Cs2CaZnF6 (P-3m1) by DFT (r2SCAN) -> distance to the next valence band 0.00 eV
Ca<sub>2</sub>In<sub>6</sub>Rh (P-3m1) by DFT (r2SCAN) (remark: metallic, and in good metals electrons carry most of the heat) -> bulk over shear modulus 3.51, longitudinal sound speed 3.47 km/s, transverse sound speed 1.58 km/s, mean sound speed 1.78 km/s, Debye temperature 182 K, minimum lattice thermal conductivity 0.44 W/(m K)
Ga<sub>3</sub>STe<sub>4</sub>Y<sub>8</sub> (R-3m) by r2SCAN+rVV10 -> interband ε2 (0.5 eV) 46, interband ε2 (0.75 eV) 26, interband ε2 (1 eV) 20, interband ε2 (1.25 eV) 14, interband ε2 (1.5 eV) 11, interband ε2 (2 eV) 8.4
Ag<sub>4</sub>BaZn<sub>2</sub> (I4/mmm) by DFT (r2SCAN) -> mean Bader charge (Ba) 1.21 e, mean Bader charge (Ag) -0.36 e, mean Bader charge (Zn) 0.12 e
Cl<sub>3</sub>MoSe (C2/c) by r2SCAN+U+rVV10 -> electron density of states mass 14 m_e, effective density of conduction states at 300 K 1.3e+21 per cm³, distance to the next conduction band of its spin 0.00 eV, hole mass 9.5 m_e, hole density of states mass 7.5 m_e, effective density of valence states at 300 K 5.2e+20 per cm³
IrRu<sub>2</sub>V (P1) by DFT (r2SCAN) -> shear modulus 170 GPa, Young's modulus 432 GPa, Poisson ratio 0.27, density 13.6 g/cm³, hydrostatic bulk modulus 316 GPa, universal anisotropy index 0.09
Ge<sub>2</sub>Ni<sub>8</sub>Si (Immm) by DFT (r2SCAN) -> bulk modulus 200 GPa
AgAl<sub>6</sub>Cu<sub>5</sub> (P2/m) by DFT (r2SCAN) -> nearest neighbours (Cu–Al) 2.55 Å, nearest neighbours (Ag–Al) 2.68 Å
CoKN<sub>3</sub>Np (P-1) by DFT (r2SCAN) -> electron mass (along a) 0.47 m_e, electron mass (at 2° from [01−1]) 2.8 m_e
CuGaRh<sub>2</sub> (P4/mmm) by DFT (r2SCAN) -> absorption of a small sphere in water (400 to 700 nm) 16 μm²/μm³, absorption of a small sphere in water (700 to 1350 nm) 6.1 μm²/μm³
Au<sub>6</sub>InLa (Pmm2) by DFT (r2SCAN) -> mean Bader basin volume (La) 20.9 Å³, mean Bader basin volume (Au) 21.7 Å³, mean Bader basin volume (In) 16.7 Å³
Cl<sub>8</sub>Cs<sub>3</sub>U (P6<sub>3</sub>mc) by r2SCAN+U -> mean Bader basin volume (Cs) 39.4 Å³, mean Bader basin volume (U) 17.4 Å³, mean Bader basin volume (Cl) 33.6 Å³
Ag<sub>4</sub>Ga<sub>3</sub>La<sub>2</sub>Zn (P-4m2) by DFT (r2SCAN) -> interband ε2 (0.5 eV) 92, interband ε2 (0.75 eV) 42, interband ε2 (1 eV) 29, interband ε2 (1.25 eV) 21, interband ε2 (1.5 eV) 17, interband ε2 (2 eV) 13
SrCo2Fe(PO4)3 (Imma) by r2SCAN+U shifted to the HSE06 gap -> refractive index at long wavelengths 1.77, electronic permittivity 3.14, refractive index at 589 nm 1.82, birefringence at long wavelengths 0.023, birefringence at 589 nm 0.048, onset of direct absorption at 1 per μm 3.03 eV
TaTeS (P21/m) by r2SCAN+rVV10 -> colour CIELAB (L*) 64, colour CIELAB (a*) 2, colour CIELAB (b*) 3, colour CIELAB (C*) 4
MgO<sub>9</sub>P<sub>3</sub> (Cc) by DFT (r2SCAN) -> elastic constant (C44) 40.6 GPa, elastic constant (C55) 31.7 GPa, elastic constant (C66) 43.8 GPa, elastic constant (C15) -14.4 GPa, elastic constant (C25) -1.9 GPa, elastic constant (C35) -11.9 GPa
CoPt<sub>3</sub> (Pmm2) by DFT (r2SCAN) -> mean Bader charge (Co) 0.69 e, mean Bader charge (Pt) -0.23 e
Ca<sub>2</sub>O<sub>6</sub>RuTl<sub>2</sub> (C2/m) by DFT (r2SCAN) -> site moments (Ru) 1.22 μB
CsHO (Pnma) by DFT (r2SCAN) -> hole mass (along a) 2.5 m_e, hole mass (along b) 3.3 m_e, hole mass (along c) 26 m_e
Ba<sub>5</sub>InMg<sub>4</sub> (P4/mmm) by DFT (r2SCAN) -> nearest neighbours (Ba–In) 3.68 Å, nearest neighbours (Ba–Mg) 3.78 Å
BeCaO<sub>5</sub>Os (C2/c) by DFT (r2SCAN) -> net magnetic moment 0.00 μB per atom
ordered ZrCuGe<sub>0.5</sub>Si<sub>0.5</sub>As (P-4m2) by DFT (r2SCAN) -> formation energy -0.67 eV per atom
GaMgS<sub>4</sub>Sc (Imma) by DFT (r2SCAN) -> energy above hull 37 meV/atom, cohesive energy 4.45 eV/atom, density 3.15 g/cm³
Br<sub>6</sub>Cs<sub>2</sub>InLa (P2<sub>1</sub>/c) by r2SCAN+rVV10 shifted to the HSE06 gap -> refractive index at 589 nm (at 7° from a) 1.90, refractive index at 589 nm (nearly perpendicular to the ab plane) 1.93, refractive index at 589 nm (along b) 1.93
Cl<sub>6</sub>CrK<sub>2</sub>Na (Fm-3m) by r2SCAN+U+rVV10 -> formation energy -1.90 eV per atom
GaMg<sub>2</sub>Rh (P6<sub>3</sub>/mmc) by DFT (r2SCAN) -> mean Bader charge (Mg) 1.50 e, mean Bader charge (Rh) -2.71 e, mean Bader charge (Ga) -0.29 e
Ag<sub>2</sub>GeHgSe<sub>2</sub>Te<sub>2</sub> (C2) by r2SCAN+rVV10 -> distance to the next valence band 0.04 eV
CaGaY (Pnma) by DFT (r2SCAN) -> plasmonic quality −ε1/ε2 at 633 nm 0.06, sunlight absorbed by an opaque piece 45 %, daylight through a 10 nm film 25 %, width of hyperbolic range 0.00 eV, mean interband ε2 from 800 to 2500 nm 26
I<sub>2</sub>IrLa<sub>4</sub>Pt (P2/m) by r2SCAN+rVV10 -> resistivity times mean free path along worst axis 103 ×10⁻¹⁶ Ω m²
Cr4GeSiC2 (P-6m2) by DFT (r2SCAN) -> colour CIELAB (L*) 75, colour CIELAB (a*) 2, colour CIELAB (b*) 2, colour CIELAB (C*) 3
C<sub>2</sub>H<sub>4</sub>CdCl<sub>2</sub>N<sub>4</sub> (P2<sub>1</sub>/c) by r2SCAN+rVV10 -> mean electron effective mass 2.60 electron masses
Ga<sub>9</sub>La<sub>2</sub>Ru<sub>5</sub> (I4/mmm) by DFT (r2SCAN) -> permittivity at 633 nm (ε1) 7.4, permittivity at 633 nm (ε2) 20